Relaxed structures from a DFT study of C on Ga's site at the Ga core of the Lomer edge dislocation in GaAs (F-43m)

They can include metastable forms and reference structures, such as a clean host or a free molecule. Learned potentials proposed many of the starting structures, and made any amorphous part.

The defect in the dipole's cell (As280CGa279, charge +1), relaxed in r2SCAN:
560
Lattice="19.9079 -20.1493 -2.0116 19.9108 20.1493 1.9971 0 0 16.0337" pbc="T T T"
Ga 19.935 -18.006 -0.008
As 22.028 -16.561 -0.008
As 18.066 -16.51 -0.008
Ga 20.448 -12.251 -0.008
Ga 24.449 -12.289 -0.012
Ga 16.548 -12.14 -0.006
Ga 12.631 -11.976 -0.005
As 26.552 -10.932 -0.034
As 18.538 -10.756 -0.008
As 22.467 -10.82 -0.012
As 10.615 -10.671 -0.005
As 14.64 -10.676 -0.006
Ga 8.633 -6.674 -0.003
Ga 12.597 -6.673 -0.005
Ga 16.502 -6.567 -0.006
Ga 20.374 -6.481 -0.009
Ga 24.388 -6.479 -0.012
Ga 28.472 -6.377 -0.011
Ga 32.579 -6.377 -0.012
As 10.615 -5.358 -0.004
As 6.724 -5.226 -0.003
As 14.507 -5.227 -0.005
As 18.36 -5.042 -0.008
As 22.327 -5.037 -0.009
As 26.361 -4.979 -0.011
As 34.689 -4.978 -0.013
As 30.525 -4.855 -0.012
Ga 9.398 -1.235 -0.004
Ga 11.834 -1.236 -0.004
Ga 1.521 -0.752 -0.001
Ga 5.524 -0.84 -0.002
Ga 15.708 -0.841 -0.007
Ga 19.711 -0.753 -0.008
Ga 23.738 -0.702 -0.009
Ga 37.313 -0.701 -0.014
Ga 27.823 -0.62 -0.01
Ga 33.226 -0.619 -0.012
As 10.616 3.403 1.688
Ga 8.114 1.956 1.942
Ga 13.119 1.955 1.939
As 19.55 -19.407 1.997
Ga 18.287 -15.095 1.997
Ga 22.251 -15.142 1.999
As 20.325 -13.672 1.997
As 24.339 -13.733 1.997
As 16.474 -13.516 1.999
Ga 18.534 -9.362 1.997
Ga 22.462 -9.372 1.992
Ga 26.522 -9.419 1.981
Ga 30.525 -9.391 2.005
Ga 10.615 -9.329 2
Ga 14.627 -9.331 1.998
As 8.606 -8.013 2.002
As 12.624 -8.013 2
As 16.581 -7.934 1.998
As 20.477 -7.904 1.995
As 24.48 -7.948 1.986
As 28.512 -7.877 1.992
Ga 10.615 -4.024 1.998
Ga 6.843 -3.865 1.999
Ga 14.389 -3.866 1.997
Ga 18.17 -3.632 1.998
Ga 22.141 -3.604 1.995
Ga 26.227 -3.521 1.993
Ga 34.824 -3.521 1.991
Ga 30.525 -3.36 1.993
As 8.787 -2.507 1.997
As 12.444 -2.509 1.997
As 5.114 -2.219 2.006
As 16.117 -2.22 2.001
As 20.058 -2.156 1.998
As 24.065 -2.121 1.995
As 36.985 -2.121 1.99
As 28.226 -2.023 1.994
As 32.823 -2.023 1.992
Ga 4.013 2.085 2.006
Ga 17.22 2.084 1.999
Ga 21.206 2.143 1.995
Ga 25.134 2.207 1.995
Ga 35.916 2.206 1.99
Ga 28.792 2.685 1.993
Ga 32.257 2.685 1.992
As 6.189 3.476 2.016
As 15.044 3.474 2.013
As 19.113 3.588 1.998
As 23.074 3.64 1.996
As 26.77 3.937 1.994
As 34.279 3.935 1.992
As 30.524 4.282 1.993
Ga 8.675 7.668 2.004
Ga 12.557 7.667 2.003
Ga 16.692 7.86 1.995
Ga 20.694 7.899 1.997
Ga 24.593 8.011 1.995
Ga 28.509 8.174 1.994
As 14.589 9.217 1.975
As 10.616 9.255 2.006
As 18.674 9.329 1.995
As 22.603 9.395 1.995
As 26.501 9.474 1.994
Ga 24.641 13.583 1.995
Ga 16.754 13.67 1.997
Ga 20.767 13.669 1.997
As 18.814 15.113 1.997
As 22.781 15.108 1.996
Ga 10.616 4.701 3.923
Ga 19.943 -18.005 4.001
As 22.039 -16.566 4.001
As 18.069 -16.512 4.001
Ga 24.426 -12.282 4.002
Ga 20.436 -12.249 4.002
Ga 16.542 -12.139 4.003
Ga 12.63 -11.975 4.004
As 26.508 -10.884 4.002
As 18.53 -10.753 4.002
As 22.45 -10.812 4
As 10.615 -10.669 4.005
As 14.636 -10.674 4.004
Ga 8.634 -6.669 4.005
Ga 12.596 -6.669 4.003
Ga 16.498 -6.564 4.002
Ga 20.372 -6.48 3.999
Ga 24.388 -6.479 3.993
Ga 28.469 -6.377 3.998
Ga 32.582 -6.377 3.997
As 10.615 -5.352 4.004
As 6.726 -5.22 4.005
As 14.505 -5.221 4.004
As 18.358 -5.04 4.003
As 22.327 -5.037 3.997
As 26.359 -4.978 3.997
As 34.691 -4.977 3.995
As 30.525 -4.856 3.996
Ga 9.4 -1.232 3.996
Ga 11.832 -1.234 3.996
Ga 1.531 -0.751 4.009
Ga 5.562 -0.813 3.995
Ga 15.67 -0.813 3.99
Ga 19.701 -0.751 4.003
Ga 23.734 -0.702 3.999
Ga 37.318 -0.701 3.994
Ga 27.822 -0.62 3.998
Ga 33.227 -0.62 3.996
As 7.783 0.566 3.979
As 13.448 0.565 3.975
As 3.674 0.689 4.012
As 17.558 0.689 4.006
As 21.59 0.742 4
As 25.625 0.817 4
As 35.426 0.817 3.994
As 29.282 1.346 3.997
As 31.767 1.346 3.996
Ga 6.388 4.917 4.021
Ga 14.844 4.916 4.017
Ga 18.89 5.008 4.005
Ga 22.854 5.055 4.001
Ga 26.68 5.309 3.999
Ga 34.37 5.308 3.996
Ga 30.525 5.581 3.997
As 8.571 6.222 4.023
As 12.661 6.222 4.022
As 16.801 6.416 4.005
As 20.815 6.478 4.002
As 24.665 6.634 4
As 28.516 6.841 3.998
As 32.535 6.841 3.997
Ga 14.62 10.73 3.99
Ga 18.68 10.777 4
Ga 22.608 10.788 3.999
Ga 26.514 10.819 3.999
As 16.661 12.201 3.994
As 20.664 12.245 4
As 24.56 12.217 3.999
As 12.629 12.272 4.003
Ga 19.001 16.546 4.001
Ga 22.972 16.517 4.002
As 21.084 17.994 4.001
As 10.616 3.126 5.949
As 19.55 -19.406 6.005
Ga 18.286 -15.096 6.005
Ga 22.251 -15.142 6.004
As 20.324 -13.673 6.005
As 24.341 -13.738 6.003
As 16.473 -13.517 6.007
Ga 18.528 -9.359 6.006
Ga 22.452 -9.367 6.004
Ga 26.499 -9.388 6.002
Ga 30.525 -9.392 6.001
Ga 10.615 -9.326 6.009
Ga 14.623 -9.328 6.008
As 8.608 -8.008 6.011
As 12.622 -8.008 6.009
As 16.577 -7.93 6.007
As 20.469 -7.899 6.006
As 24.464 -7.932 6.003
As 28.511 -7.873 6.002
Ga 10.615 -4.012 6.004
Ga 6.846 -3.857 6.008
Ga 14.386 -3.859 6.006
Ga 18.159 -3.622 6.003
Ga 22.14 -3.606 6.004
Ga 26.224 -3.522 6.002
Ga 34.827 -3.522 6
Ga 30.525 -3.361 6.001
As 8.787 -2.495 6.005
As 12.445 -2.497 6.005
As 5.127 -2.202 6.007
As 16.104 -2.203 6.002
As 20.055 -2.155 6.007
As 24.062 -2.121 6.004
As 36.988 -2.12 5.999
As 28.225 -2.024 6.002
As 32.825 -2.025 6
Ga 8.194 1.923 6
Ga 13.038 1.923 5.997
Ga 4.047 2.099 6.014
Ga 17.186 2.099 6.007
Ga 21.198 2.144 6.005
Ga 25.132 2.206 6.004
Ga 35.919 2.206 5.998
Ga 28.792 2.684 6.002
Ga 32.257 2.684 6.001
As 6.239 3.466 6.013
As 14.993 3.465 6.01
As 19.102 3.583 6.006
As 23.071 3.638 6.005
As 26.77 3.935 6.002
As 34.28 3.934 6
As 30.524 4.281 6.001
Ga 8.597 7.733 6.021
Ga 12.637 7.732 6.02
Ga 16.715 7.867 6.01
Ga 20.705 7.901 6.006
Ga 24.598 8.011 6.004
Ga 28.511 8.175 6.003
As 10.617 9.248 6.013
As 14.633 9.265 6.011
As 18.69 9.337 6.008
As 22.611 9.398 6.005
As 26.504 9.476 6.004
Ga 24.644 13.586 6.003
Ga 16.754 13.67 6.001
Ga 20.769 13.67 6.005
As 18.815 15.113 6.003
As 22.783 15.109 6.007
Ga 19.943 -18.005 8.009
As 22.039 -16.566 8.008
As 18.069 -16.512 8.009
Ga 24.426 -12.282 8.004
Ga 20.436 -12.249 8.008
Ga 16.542 -12.14 8.01
Ga 12.629 -11.975 8.012
As 26.508 -10.885 8.003
As 18.529 -10.753 8.01
As 22.45 -10.813 8.007
As 10.615 -10.669 8.013
As 14.636 -10.674 8.011
Ga 8.636 -6.663 8.014
Ga 12.594 -6.663 8.012
Ga 16.497 -6.562 8.012
Ga 20.368 -6.476 8.01
Ga 24.387 -6.479 8.013
Ga 28.468 -6.376 8.006
Ga 32.582 -6.376 8.005
As 10.615 -5.341 8.013
As 6.727 -5.216 8.014
As 14.504 -5.217 8.012
As 18.353 -5.033 8.01
As 22.325 -5.036 8.012
As 26.358 -4.977 8.008
As 34.691 -4.977 8.006
As 30.525 -4.856 8.007
Ga 9.4 -1.228 8.013
Ga 11.832 -1.229 8.012
Ga 5.56 -0.813 8.015
Ga 15.672 -0.813 8.01
Ga 1.534 -0.746 8.016
Ga 19.698 -0.746 8.009
Ga 23.733 -0.701 8.008
Ga 37.318 -0.701 8.003
Ga 27.821 -0.62 8.006
Ga 33.228 -0.62 8.004
As 7.76 0.547 8.014
As 13.471 0.547 8.011
As 3.675 0.693 8.016
As 17.556 0.694 8.009
As 21.59 0.743 8.009
As 25.625 0.817 8.008
As 35.426 0.817 8.002
As 29.282 1.346 8.006
As 31.767 1.346 8.005
Ga 10.616 4.647 8.013
Ga 6.396 4.913 8.014
Ga 14.837 4.912 8.011
Ga 18.89 5.008 8.01
Ga 22.854 5.054 8.009
Ga 26.681 5.308 8.007
Ga 34.37 5.307 8.004
Ga 30.525 5.58 8.005
As 8.578 6.216 8.013
As 12.655 6.215 8.012
As 16.799 6.411 8.011
As 20.816 6.477 8.01
As 24.666 6.633 8.008
As 28.516 6.84 8.007
As 32.535 6.84 8.005
Ga 14.643 10.761 8.012
Ga 18.69 10.783 8.011
Ga 22.613 10.791 8.009
Ga 26.518 10.822 8.008
As 16.678 12.218 8.012
As 24.565 12.22 8.009
As 12.631 12.276 8.012
As 20.672 12.25 8.011
Ga 19.003 16.544 8.011
Ga 22.983 16.528 8.007
As 21.087 17.995 8.01
As 19.551 -19.406 10.014
Ga 18.287 -15.095 10.013
Ga 22.251 -15.142 10.009
As 20.325 -13.672 10.012
As 24.34 -13.733 10.009
As 16.474 -13.517 10.014
Ga 18.532 -9.361 10.015
Ga 22.461 -9.372 10.014
Ga 26.521 -9.419 10.023
Ga 30.525 -9.391 9.998
Ga 10.615 -9.327 10.017
Ga 14.625 -9.329 10.015
As 8.607 -8.009 10.017
As 12.623 -8.009 10.015
As 16.579 -7.932 10.015
As 20.475 -7.903 10.013
As 24.48 -7.948 10.02
As 28.512 -7.877 10.011
Ga 10.615 -4.011 10.021
Ga 6.846 -3.857 10.019
Ga 14.386 -3.858 10.017
Ga 18.158 -3.621 10.016
Ga 22.137 -3.602 10.013
Ga 26.225 -3.521 10.012
Ga 34.826 -3.52 10.01
Ga 30.525 -3.359 10.01
As 8.787 -2.494 10.02
As 12.445 -2.497 10.02
As 5.128 -2.202 10.024
As 16.104 -2.202 10.018
As 20.053 -2.153 10.013
As 24.062 -2.12 10.013
As 36.988 -2.12 10.008
As 28.225 -2.023 10.011
As 32.825 -2.023 10.009
Ga 8.194 1.924 10.028
Ga 13.038 1.923 10.025
Ga 4.047 2.099 10.018
Ga 17.186 2.099 10.011
Ga 21.198 2.144 10.013
Ga 25.132 2.206 10.012
Ga 35.919 2.206 10.007
Ga 28.792 2.684 10.01
Ga 32.257 2.684 10.009
As 6.239 3.466 10.016
As 14.993 3.465 10.012
As 19.102 3.583 10.013
As 23.071 3.638 10.013
As 26.77 3.935 10.011
As 34.28 3.934 10.009
As 30.524 4.281 10.01
Ga 8.597 7.733 10.005
Ga 12.636 7.732 10.004
Ga 16.715 7.867 10.012
Ga 20.705 7.901 10.013
Ga 24.599 8.011 10.012
Ga 28.511 8.175 10.011
As 10.616 9.248 10.013
As 14.633 9.264 10.013
As 18.69 9.337 10.014
As 22.611 9.398 10.012
As 26.504 9.475 10.012
Ga 24.645 13.589 10.013
Ga 16.756 13.67 10.022
Ga 20.774 13.674 10.016
As 18.817 15.114 10.018
As 22.788 15.117 10.014
As 10.616 3.126 10.076
Ga 19.936 -18.006 12.019
As 22.028 -16.561 12.016
As 18.066 -16.51 12.018
Ga 20.447 -12.251 12.017
Ga 24.449 -12.289 12.018
Ga 16.547 -12.14 12.018
Ga 12.631 -11.976 12.02
As 26.551 -10.932 12.039
As 18.538 -10.756 12.019
As 22.466 -10.82 12.018
As 10.615 -10.67 12.02
As 14.639 -10.676 12.019
Ga 8.634 -6.669 12.022
Ga 12.597 -6.669 12.02
Ga 16.499 -6.564 12.019
Ga 20.373 -6.48 12.016
Ga 24.387 -6.479 12.017
Ga 28.471 -6.377 12.014
Ga 32.579 -6.377 12.014
As 10.615 -5.352 12.021
As 6.726 -5.22 12.022
As 14.505 -5.221 12.02
As 18.359 -5.04 12.015
As 22.327 -5.036 12.017
As 26.36 -4.978 12.015
As 34.689 -4.978 12.013
As 30.525 -4.855 12.014
Ga 9.401 -1.232 12.03
Ga 11.832 -1.233 12.029
Ga 5.562 -0.812 12.036
Ga 15.669 -0.813 12.03
Ga 19.7 -0.75 12.017
Ga 1.532 -0.75 12.023
Ga 23.734 -0.701 12.017
Ga 37.318 -0.7 12.012
Ga 27.822 -0.619 12.015
Ga 33.227 -0.619 12.013
As 13.448 0.566 12.047
As 3.674 0.69 12.02
As 17.557 0.69 12.013
As 21.59 0.743 12.017
As 25.625 0.818 12.017
As 35.426 0.818 12.011
As 29.282 1.347 12.015
As 31.767 1.347 12.014
Ga 6.389 4.917 12.008
Ga 14.844 4.916 12.005
Ga 18.89 5.008 12.015
Ga 22.854 5.055 12.017
Ga 26.68 5.309 12.015
Ga 34.37 5.308 12.012
Ga 30.525 5.581 12.014
As 8.571 6.222 12.004
As 12.661 6.222 12.002
As 16.801 6.416 12.017
As 20.815 6.478 12.017
As 24.665 6.634 12.015
As 28.516 6.84 12.014
As 32.535 6.84 12.013
Ga 14.62 10.73 12.033
Ga 18.681 10.778 12.021
Ga 22.609 10.79 12.017
Ga 26.516 10.821 12.016
As 16.661 12.201 12.028
As 20.665 12.247 12.018
As 24.562 12.219 12.016
As 12.629 12.272 12.022
Ga 19.005 16.548 12.02
Ga 22.984 16.529 12.02
As 21.089 17.997 12.017
As 7.784 0.567 12.05
Ga 10.617 4.701 12.102
As 19.543 -19.407 14.022
Ga 18.303 -15.095 14.022
Ga 22.29 -15.147 14.021
As 20.354 -13.675 14.021
As 24.416 -13.745 14.02
As 16.486 -13.517 14.023
Ga 18.534 -9.362 14.022
Ga 22.461 -9.372 14.02
Ga 26.513 -9.411 14.019
Ga 30.525 -9.393 14.018
Ga 10.615 -9.329 14.025
Ga 14.627 -9.331 14.023
As 8.606 -8.013 14.025
As 12.624 -8.013 14.023
As 16.581 -7.934 14.022
As 20.477 -7.904 14.021
As 24.476 -7.944 14.019
As 28.512 -7.878 14.018
Ga 10.616 -4.024 14.028
Ga 6.843 -3.865 14.028
Ga 14.389 -3.866 14.026
Ga 18.17 -3.632 14.02
Ga 22.141 -3.604 14.02
Ga 26.227 -3.522 14.019
Ga 34.824 -3.521 14.017
Ga 30.525 -3.359 14.018
As 8.787 -2.508 14.028
As 12.444 -2.509 14.028
As 5.114 -2.219 14.025
As 16.117 -2.22 14.019
As 20.058 -2.156 14.02
As 24.065 -2.121 14.02
As 36.985 -2.121 14.015
As 28.226 -2.023 14.019
As 32.824 -2.023 14.017
Ga 4.014 2.085 14.027
Ga 17.22 2.085 14.02
Ga 21.205 2.144 14.022
Ga 25.134 2.207 14.021
Ga 35.917 2.206 14.016
Ga 28.792 2.685 14.019
Ga 32.257 2.685 14.018
As 6.189 3.475 14.013
As 15.044 3.475 14.01
As 19.113 3.588 14.022
As 23.074 3.64 14.022
As 26.77 3.937 14.019
As 34.279 3.935 14.017
As 30.525 4.282 14.018
Ga 8.675 7.668 14.023
Ga 12.558 7.667 14.022
Ga 16.692 7.86 14.026
Ga 20.694 7.899 14.022
Ga 24.593 8.011 14.02
Ga 28.51 8.174 14.019
As 14.589 9.217 14.048
As 10.617 9.255 14.02
As 18.674 9.33 14.025
As 22.603 9.395 14.021
As 26.501 9.474 14.019
Ga 24.643 13.586 14.02
Ga 16.755 13.671 14.025
Ga 20.768 13.67 14.022
As 18.815 15.114 14.023
As 22.783 15.109 14.019
Ga 8.116 1.957 14.087
Ga 13.118 1.955 14.084
As 10.616 3.404 14.337
As 7.725 0.514 16.031
As 13.507 0.513 16.028
As 3.657 0.686 16.033
As 17.574 0.685 16.026
As 21.597 0.742 16.025
As 25.628 0.818 16.025
As 35.422 0.818 16.019
As 29.282 1.347 16.023
As 31.767 1.347 16.022
C 10.617 4.734 16.03
Ga 14.77 4.849 16.028
Ga 6.464 4.85 16.031
Ga 18.852 5.003 16.027
Ga 22.838 5.055 16.026
Ga 26.673 5.31 16.024
Ga 34.377 5.308 16.021
Ga 30.525 5.582 16.022
As 8.847 6.029 16.03
As 12.386 6.029 16.029
As 16.724 6.404 16.028
As 20.787 6.475 16.026
As 24.654 6.633 16.024
As 28.513 6.84 16.023
As 32.538 6.839 16.021
Ga 14.628 10.738 16.028
Ga 18.68 10.778 16.027
Ga 22.608 10.789 16.025
Ga 26.514 10.819 16.024
As 16.665 12.206 16.028
As 20.664 12.246 16.026
As 24.56 12.217 16.023
As 12.63 12.271 16.029
Ga 19.001 16.545 16.027
Ga 22.972 16.517 16.024
As 21.084 17.994 16.024
